Simulation summary

r²SCAN gives MgMnRh₂ intermetallic in R3̄m a density of states within about 0.4 eV of the Fermi energy of 0.546 states/eV per atom and a maximum site-projected spin moment of 3.928 μB.

rVV10 gives Au₂ClF₃ in C2 (ordered C2 structure with 50% unlike-atom pairs) a density of states within about 0.4 eV of the Fermi energy of 0.423 states/eV per atom.

optB88-vdW+U predicts that cadmium nickel oxide (Cd₅NiO₆) in P31m (remark: doubtful: the run may have ended in a false, metastable or unconverged electronic or spin state) has a density of states within about 0.4 eV of the Fermi energy of 0.198 states/eV per atom, a spin polarisation near the Fermi level of -82.80 % and a maximum site-projected spin moment of 1.788 μB.

r²SCAN gives Fe2InGa3Se8 in C2 (no spin) a density of states within about 0.4 eV of the Fermi energy of 0.799 states/eV per atom.

r²SCAN gives Hf₃NbRh₁₂ intermetallic in Im3̄m a density of states within about 0.4 eV of the Fermi energy of 0.764 states/eV per atom.

vdW-DF-cx gives FeIr₆Al intermetallic in P4/mmm (uud state) a density of states within about 0.4 eV of the Fermi energy of 0.963 states/eV per atom, a spin polarisation near the Fermi level of 5.14 % and a maximum site-projected spin moment of 2.230 μB.

vdW-DF2 gives VAu₂ intermetallic in Cmcm (+1.2% equibiaxial strain in (010)) a density of states within about 0.4 eV of the Fermi energy of 0.866 states/eV per atom and a maximum site-projected spin moment of 2.238 μB.

r²SCAN gives WNbTaHfSi₂ in Cm a density of states within about 0.4 eV of the Fermi energy of 0.586 states/eV per atom.

LDA predicts that SiSb₄Se₇ in P3̄m1 (in the unit cell of SiSb₄Te₇) has a density of states within about 0.4 eV of the Fermi energy of 0.363 states/eV per atom.

r²SCAN gives potassium titanium lead oxide (KTi₂PbO₆) in C2/c a density of states within about 0.4 eV of the Fermi energy of 0.192 states/eV per atom.

r²SCAN gives titanium iridium nickel silicide (Ti₃IrNi₃Si₅) in R3m (+1% equibiaxial strain in (0001)) a density of states within about 0.4 eV of the Fermi energy of 0.424 states/eV per atom, a strain energy E_s of 2.267 meV/atom and a direction-averaged in-plane stress σ_ip (positive for tension) of 2.670 GPa.

LDA (VWN) gives CrAu₂ intermetallic in I4/mmm (uniaxial strain ∥ [001]: +2.4%, transverse dimensions constant) a density of states within about 0.4 eV of the Fermi energy of 0.723 states/eV per atom and a maximum site-projected spin moment of 3.318 μB.